PBEsol run on BeGeP2 (I-42d), -3% uniaxial strain along [001] finished: lowest zone-centre optic mode frequency (negative when imaginary) = 128.5 cm^-1
PBEsol run on simple cubic Bi (Pm-3m), started as P21/m finished: average DOS within approximately ±0.4 eV of the Fermi level = 0.605 states/eV per atom, E − E(Pm-3m) = -1.88 meV per atom
PBE run on cubic CeOTe (F-43m) finished: D_calc = 6.167 g cm⁻³, mean distance to the closest neighbouring atom = 2.917 Å, a-axis lattice constant = 6.736 Å, mean distance between the tellurium site and the 4 closest atoms = 2.917 Å
HSE06 run on orthorhombic CoFeF4 (Cmmm) finished: maximum site-projected spin moment = 3.731 Bohr magnetons
r²SCAN run on orthorhombic Hf4CN3 (Cmmm), biaxially strained by +2% in the (100) plane finished: atomic volume = 12.1 A^3/atom
PBEsol run on Sr2HfTiO6 (I4/m) finished: a-axis lattice constant = 5.600 Å, c-axis lattice parameter = 8.051 Å, D_calc = 6.545 g cm⁻³, mean distance to the closest neighbouring atom = 2.096 Å, shortest Sr–neighbor distance in the first coordination shell = 2.589 Å, longest Sr–neighbour distance in the first coordination sphere = 3.081 Å
HSEsol run on ScTeCl, sheet, biaxially strained in plane by +2% finished: calculated energy gap = 1.87 eV
HSE06@PBE run on cubic TlI finished: calculated energy gap = 2.37 eV; vs observed: TlI (Cmcm): band gap 2.79 eV